Calculated properties

Compound & System & Functional & Remark & Result \\
\hline
β-Si$_{3}$N$_{4}$(0001) functionalized with 6.0 NH$_{2}$ and 6.0 NH per square nanometer & reaction N-H* + TiBr4 → N-TiBr3* + HBr (first ligand exchange), 1.50 nm² cell & HSE06-D3(BJ)//r2SCAN+rVV10 & r2SCAN+rVV10 missed its lab check on barriers; a lower path may exist & activation barrier from an intermediate 0.94 eV; ΔE‡ relative to separated reactants -0.38 eV; reverse activation barrier from an intermediate 0.27 eV; effective barrier with desorption included (largest climb from any state to a later one along the reaction path) 1.00 eV \\
($\bar{1}$11) face of β-ZrF$_{4}$ & ligand transfer F* + HCOOH → HCOO* + HF, which hands HCOO to a top Zr atom (originally bonded to 6 F), 1.80 nm² cell & r2SCAN+rVV10 & this method missed its lab check on barriers; the barrier may be largely the molecule's release from another site; the saddle may be that of another motion & intrinsic barrier from the adsorbed state 1.55 eV; energy of the transition state relative to the isolated reactants 0.27 eV; reverse barrier height referenced to the adsorbed products 0.01 eV \\
H-terminated Si(100)-(2×1) with one H per dimer atom & reaction Si-H* + SiH2(NMe2)2 → Si-SiH2(NMe2)* + HNMe2 (ligand exchange on a hydrogen-ended surface), 1.18 nm² cell & rev-vdW-DF2//r2SCAN+rVV10 & not checked against measurements; a higher saddle may lie on the way & barrier height ΔE‡ referenced to the adsorbed reactant state 0.92 eV; ΔE‡ relative to separated reactants 0.40 eV; reverse activation barrier from an intermediate 0.36 eV \\
otherwise bare GaP(110) & reaction AsHC(CH3)3* → AsH* + H* + CH2C(CH3)2(g) (β-hydride elimination; the group's β H atom goes to a surface P atom that is bonded to its site) at two bonded surface atoms (Ga-AsHC(CH3)3 and P-H), 1.25 nm² cell & rev-vdW-DF2//r2SCAN+rVV10 & not checked against measurements; a lower path may exist & activation energy E$_{a}$ 2.40 eV; E$_{b}$,rev referenced to the adsorbed products 0.76 eV \\
α-AlF$_{3}$(01$\bar{1}$2) with one extra AlF$_{3}$ formula unit & ligand transfer F* + B(CH3)3 → CH3* + BF(CH3)2, which hands CH3 to the added Al atom (originally bonded to 5 F), 1.92 nm² cell & ωB97M-V//r2SCAN+rVV10 & r2SCAN+rVV10 missed its lab check on barriers; a higher saddle may lie on the way; the saddle covers only a later part of the step & intrinsic barrier from the adsorbed state 1.36 eV; energy of the transition state relative to the isolated reactants 0.67 eV; overall activation energy with desorption included, taken as the largest climb from any state to a later one 1.36 eV \\
H-Ge(110) surface with each top Ge atom singly terminated & etch step (*Ge)(*GeH)GeF2 + HF(g) + HF(g) → (*Ge)GeF3 + *GeH2 + HF(g) (HF breaking the Ge-Ge chain bond, with a second HF as the proton's relay; once the site has reacted with 1 HF), 1.36 nm² cell & r2SCAN+rVV10 & this method missed its lab check on barriers & ΔE‡ relative to the adsorbed reactants 1.82 eV; E(TS) − E(separated reactants) 0.92 eV; reverse activation barrier with respect to the adsorbed final state 1.13 eV \\
β-phase Ga$_{2}$O$_{3}$(010) surface after hydroxylation, with areal densities of 5.8 nm⁻² for terminal OH and 5.8 nm⁻² for bridging OH & reaction OH* + MeOH → OMe* + H2O (surface group's replacement), 1.37 nm² cell & HSE06-D3(BJ)//r2SCAN+rVV10 & not checked against measurements; the barrier may be largely the molecule's release from another site & forward reaction barrier from the adsorbed state 0.67 eV; apparent activation energy (TS relative to the separated reactants) -0.21 eV; E$_{b}$,rev referenced to the adsorbed products 0.41 eV; overall reaction barrier, maximum energy rise from any state to a subsequent state, including product desorption 0.87 eV \\
otherwise bare InP(110) & reaction AsH2C(CH3)3(g) + CH3* → AsHC(CH3)3* + CH4(g) (exchange with a surface group; the molecule's H atom bonds to the surface group's C atom, and the rest of the molecule stays on the surface) at a surface In atom, a neighbouring P bears H, 1.47 nm² cell & r2SCAN+rVV10 & not checked against measurements & forward reaction barrier from the adsorbed state 1.03 eV; apparent activation energy (TS relative to the separated reactants) -0.05 eV; E$_{b}$,rev referenced to the adsorbed products 1.34 eV \\
amorphous Si$_{2}$N$_{2}$O surface bearing 1.7 NH$_{2}$ groups, 3.4 OH groups and 3.4 NH groups per square nanometer & etch step (*NH)2(*O)SiF + HF(g) → (*NH)(*O)SiF2 + *NH2 (HF breaking the Si-N back bond), at the Si that starts bonded to F at 1.59, O at 1.64, N at 1.69 and N at 1.71 Å, whose 1.71 Å bond breaks, 1.18 nm² cell & r2SCAN+rVV10 & this method missed its lab check on barriers; a higher saddle may lie on the way; its edge-sharing tetrahedra may be unusually reactive; one patch of a glass that a learned potential made; one site of one small amorphous model; the surface is metastable, as it has a lower form & ΔE‡ relative to the adsorbed reactants 1.27 eV \\
surface-fluorinated rutile-type SnO$_{2}$(110) with an areal F density of 9.3 nm⁻² & ligand transfer F* + TiCl4 → Cl* + TiFCl3, which hands Cl to a top Sn atom (originally bonded to 5 O and 1 F), 1.29 nm² cell & RPBE//r2SCAN+rVV10 & r2SCAN+rVV10 missed its lab check on barriers; a higher saddle may lie on the way; sensitive to the slab's thickness & intrinsic barrier from the adsorbed state 0.64 eV; energy of the transition state relative to the isolated reactants 1.19 eV; reverse barrier height referenced to the adsorbed products 0.98 eV \\
low quartz SiO$_{2}$(10$\bar{1}$0) with 7.6 vicinal silanols per square nanometre & etch step (*O)2SiF2 + HF(g) → (*O)SiF3 + *OH (HF breaking the Si-O back bond, with a neighbouring group of the surface as the proton's relay; once the site has reacted with 1 HF), 1.31 nm² cell & RPBE//r2SCAN+rVV10 & r2SCAN+rVV10 missed its lab check on barriers & ΔE‡ relative to the adsorbed reactants 1.62 eV; E(TS) − E(separated reactants) 1.17 eV; E$_{a}$,rev 1.39 eV \\
glassy ZrO$_{2}$ & reaction Zr-O + HBr → Zr-Br + H-O of one molecule with one Zr-O bond, at one 1.96 Å bond picked for a low transition state, with the attacked Zr bonded to 6 O, and the leaving O to 2 Zr at an angle of 146° to the bond & r2SCAN+rVV10 & barely checked against measurements; a learned potential made the glass; other bonds change too; probably about 0.2 eV too low, to judge by coupled cluster on molecules; the search is unsure in glasses with a metal; next to no barrier is left with zero-point energy & E$_{a}$ (from the molecule's lowest state next to the bond) 0.05 eV \\
Si0.5Ge0.5(100), with OH on each dimer's Si and H on its Ge, on alternate sides of the row & reaction O-H* + Ti(NMe2)4 → O-Ti(NMe2)3* + HNMe2 (first ligand exchange), 1.22 nm² cell & r2SCAN+rVV10 & this method missed its lab check on barriers; one random arrangement of the alloy & forward reaction barrier from the adsorbed state 0.03 eV; apparent activation energy (TS relative to the separated reactants) -0.91 eV; E$_{b}$,rev referenced to the adsorbed products 0.88 eV; overall reaction barrier, maximum energy rise from any state to a subsequent state, including product desorption 0.33 eV \\
bare r-TiO$_{2}$(110) (r = rutile) & ligand transfer O* + Hhfac → O-H* + hfac*, which hands hfac to a top Ti atom (originally bonded to 5 O), 1.15 nm² cell & rev-vdW-DF2//r2SCAN+rVV10 & not checked against measurements; sensitive to the slab's thickness & intrinsic barrier from the adsorbed state 0.19 eV; energy of the transition state relative to the isolated reactants -0.79 eV; reverse reaction barrier 0.24 eV; E$_{a}$,overall (largest rise from any state to a later one) 0.19 eV \\
adsorbate-free Al(111) & reaction SiH3* → SiH2* + H* (further dissociation; following SiH4 → SiH3* + H*; the grafted Si is bonded to one Al of the surface), 1.10 nm² cell & RPBE//r2SCAN+rVV10 & not checked against measurements & activation energy E$_{a}$ 0.45 eV \\
AlN(0001)-(2×2):H with N adatoms & reaction GeH4(g) + H* → GeH3* + H2(g) (exchange with a surface group; the molecule's H atom bonds to the surface group's H atom, and the rest of the molecule stays on the surface) at a surface N adatom, 1.00 nm² cell & RPBE//r2SCAN+rVV10 & not checked against measurements & forward reaction barrier from the adsorbed state 2.90 eV; apparent activation energy (TS relative to the separated reactants) 3.00 eV; overall reaction barrier, maximum energy rise from any state to a subsequent state, including product desorption 3.00 eV \\
hydroxylated α-Al$_{2}$O$_{3}$(0001) surface with 15.3 nm⁻² of bridging OH & reaction O-H* + SiH3Cl → O-SiH3* + HCl (first ligand exchange), 1.37 nm² cell & rev-vdW-DF2//r2SCAN+rVV10 & r2SCAN+rVV10 missed its lab check on barriers & barrier height ΔE‡ referenced to the adsorbed reactant state 0.68 eV; ΔE‡ relative to separated reactants 0.26 eV; effective barrier with desorption included (largest climb from any state to a later one along the reaction path) 0.68 eV \\
clean Cu$_{2}$O(111) surface & etch step CH2F2(g) → CH2F (on 1 Cu) + F (on 1 Cu), with the surface's Cu-Cu and Cu-Cu formed (CH2F2 breaking its C-F bond), 1.24 nm² cell & rev-vdW-DF2//r2SCAN+rVV10 & not checked against measurements; a higher saddle may lie on the way; the saddle covers only a later part of the step; the surface is metastable, as it has a lower form & ΔE‡ relative to the adsorbed reactants 1.20 eV; E(TS) − E(separated reactants) 0.90 eV; overall activation barrier ΔE‡ (largest uphill difference between any state and a subsequent one) 1.20 eV \\
hydroxylated (0001) slab of hexagonal La$_{2}$O$_{3}$ bearing 10.0 OH per square nanometer of surface & reaction O-H* + TiCl4 → O-TiCl3* + HCl (first ligand exchange), 1.20 nm² cell & HSE06-D3(BJ)//r2SCAN+rVV10 & r2SCAN+rVV10 missed its lab check on barriers; other bonds change too; the products lie above the transition state; the saddle covers only part of the step & forward reaction barrier from the adsorbed state 0.82 eV \\
clean Si$_{0.75}$Ge$_{0.25}$(001)-(2×1) strained to Si (−1.0%) & reaction Sn (adatom) + Si (top layer) → Sn (top layer) + Si (adatom) (an adatom's exchange into the top layer), 2.36 nm² cell & r2SCAN+rVV10 & not checked against measurements; a spin crossing wasn't calculated; its electronic state is in doubt; one random arrangement of the alloy & activation energy E$_{a}$ 1.51 eV; E$_{a}$,rev 1.29 eV \\
otherwise H-covered 4H-SiC(000-1) & reaction H2O(g) → OH* + H* (dissociative adsorption) at two neighbouring top atoms (bare C and bare C), 0.98 nm² cell & RPBE//r2SCAN+rVV10 & r2SCAN+rVV10 missed its lab check on barriers; a lower path may exist; a spin crossing wasn't calculated; its electronic state is in doubt & forward reaction barrier from the adsorbed state 0.74 eV; apparent activation energy (TS relative to the separated reactants) 0.65 eV; E$_{a}$,rev 3.00 eV \\
clean ZrN(100) & etch step *NH + HF(g) → F (on 1 Zr) + *NH-H (HF splitting its H-F bond; once the site has reacted with 1 HF), 1.36 nm² cell & rev-vdW-DF2//r2SCAN+rVV10 & not checked against measurements; a barrierless path may exist & intrinsic barrier from the adsorbed state 0.94 eV; energy of the transition state relative to the isolated reactants -0.25 eV; reverse reaction barrier 1.63 eV \\
clean (111) surface of nickel & etch step CF4(g) → CF3 (on 1 Ni) + F (on 3 Ni) (CF4 breaking its C-F bond), 0.83 nm² cell & RPBE//r2SCAN+rVV10 & not checked against measurements & intrinsic barrier from the adsorbed state 1.85 eV; energy of the transition state relative to the isolated reactants 2.02 eV; reverse reaction barrier 1.40 eV; E$_{a}$,overall (largest rise from any state to a later one) 2.02 eV \\
adsorbate-free Ge(001)-(2×1) & reaction SiHCl3(g) → SiCl3* + H* (dissociative adsorption; SiCl3 goes to the Sn atom and H to the Ge atom) at neighbouring atoms of two dimers in one row (bare Ge and bare Sn), 2.56 nm² cell & r2SCAN+rVV10 & this method missed its lab check on barriers & forward reaction barrier from the adsorbed state 0.65 eV; apparent activation energy (TS relative to the separated reactants) 0.24 eV; E$_{a}$,rev 1.34 eV; E$_{a}$,overall (largest energy increase from any state to a later one) 0.65 eV \\